DFT results

With rev-vdW-DF2, we obtain for the band of the O-H stretch of weakly hydrogen-bonded OH bonded to Si (the higher in wavenumber of 2 such; one mode per cell) at the reacting site before the step O-H* + Ir(MeCp)(chd) → O-Ir(chd)* + MeCpH (chd = 1,3-cyclohexadiene) on hydroxylated α-cristobalite SiO2(101) (single silanols, 4.9 OH/nm²) (cell area 1.6 nm²) a ⟨d⟩ of the stretching bonds of 0.976 Å.

With r²SCAN on HSE06 geometries, we obtain for the Si_{In}–H_{i} center in cubic indium(III) phosphide [F-43m, No. 216] (charge +1, spin 1/2, about C3v symmetry, nucleus: P with 1 Si at 2.27 Å and 3 In at 2.60 to 2.64 Å, 4.43 Å from the atom with the most spin, mean of 3 alike) (remark: this charge is never the stable one) an integrated spin magnetization in the atom's Voronoi volume of 0.035 electrons.

With RPBE//rev-vdW-DF2, we obtain for the reaction Al(CH3CH(CH2)CH3)3Cl* + Cu* → Al(CH3CH(CH2)CH3)2Cl* + Cu(CH3CH(CH2)CH3)* on Al/Cu-terminated η2-CuAl(001) (axes b < c < a) (remark: only an estimate, as no saddle converged) an energy barrier measured from the isolated adsorbed reactants of 0.41 eV.

Calculations on cyclo[C(CH2)CCCHCH] adsorbate on Al-terminated D023-ZrAl3(110) with optB88-vdW//rev-vdW-DF2 (remark: the same calculation in rev-vdW-DF2 missed its lab check) yield a formation energy relative to CH4(g) and H2(g) of 6.47 eV.

Calculations on polar o-ZrO2 co-doped on the cation sublattice with Sr (6.25%) and Ta (12.5%) (fully relaxed, single Zr26Ta4Sr2O64 SQS) with r²SCAN+rVV10 yield an average effective coordination number of Ta of 6.4, an average bond length lav of Ta of 2.038 Å, an average effective coordination number of Zr of 6.6, an average bond length lav of Zr of 2.142 Å, an average effective coordination number of Sr of 6.9 and an average bond length lav of Sr of 2.398 Å.

Calculations on the Sc_{La} defect in A-lanthana (charge -1, spin 1/2, about Cs symmetry, nucleus: La with 7 O at 2.32 to 2.75 Å, 3.98 Å from the atom with the most spin, mean of 2 alike) with r²SCAN on HSE06 geometries (remark: the cell is far too small for this state) yield an integrated spin magnetization in the atom's Voronoi volume of 0.007 electrons.

Calculations on an ordered monolayer of the alkyne C10H18 (R-C≡CH → RCC* + ½ H2, R = octyl) on uncoated RuAl(110) substrate (grafting density 3.99 molecules/nm², 1 per simulation cell) with r²SCAN+rVV10 on rev-vdW-DF2 geometries (remark: not checked against measurements; r2SCAN+rVV10's magnetism here may be an artefact) yield a monolayer formation energy per molecule from the uncoated substrate and the vapor (negative values favorable) of -3.07 eV and a work function of the unfunctionalized surface of 4.81 eV.

Calculations on the homogeneous gas reaction B(CH3)3 + Cl → B(CH2)(CH3)2 + HCl (abstraction by Cl) with ωB97M-V//ωB97X-D3(BJ) (remark: this method missed its lab check on activation energies; a lower saddle may exist) yield a 298 K activation enthalpy for the doublet channel measured from the separated-reactant asymptote of -17.9 kJ/mol.

Calculations on inward migration of atomic oxygen at the (111) surface of copper (O coverage 5.9 nm⁻² (3 per cell), least strongly bound atom, lowest-energy adsorption site → lowest-energy subsurface site (depth ≤ 2.15 Å), others stay on the surface) with rev-vdW-DF2 + harmonic transition-state theory (remark: not checked against measurements; rough, as the saddle is mainly a motion of other atoms; the saddle leads to a state with another adatom moved) yield a rate constant at 200 °C expressed as log₁₀(k/s⁻¹) of 1.1, a rate constant at 300 °C expressed as log₁₀(k/s⁻¹) of 3.2 and a rate constant at 400 °C expressed as log₁₀(k/s⁻¹) of 4.7.

Calculations on the Fe_{Ti} defect in anatase (titania) (total spin moment of 4 μB in the +2 charge state and 3 μB in the +1 charge state) with DFT-r2SCAN (remark: the same atoms are lower as another defect; the spin is unsure; such energies were too low in their lab check) yield a vertical optical emission energy, conduction band to defect, charge +2 before capture of 1.52 eV.

Calculations on interstitial F in amorphous In-Ga-Zn oxide (In:Ga:Zn = 2:2:1) (at a site where it rests at charge -1 as a fluoride ion, with F bonded to In at 2.19 Å, In at 2.23 Å, In at 2.46 Å, Fermi level at the conduction band minimum, against ½F2) with DFT-r2SCAN (remark: a learned potential made the glass; not checked against measurements; one site in one model) yield a ΔEf (charge -1) of -3.19 eV.

Calculations on an O atom (bonded to 3 Hf at 2.04 to 2.16 Å; 6.0 Å into the amorphous HfO2 from the interface) in a stack of amorphous HfO2 on an amorphous In3GaZn2O8 substrate with PBEsol ΔSCF on HSE06 geometries (remark: atoms' shifts narrowly missed their lab check; one small model of the interface) yield an O 1s CLS vs. mean BE inside a-HfO2 of -0.34 eV, an initial-state shift ΔEB of the O 1s level relative to its mean in the interior of the amorphous HfO2 of -0.32 eV and an electronic relaxation contribution to the O 1s BE shift from the average over interior oxygen atoms of the amorphous HfO2 of -0.02 eV.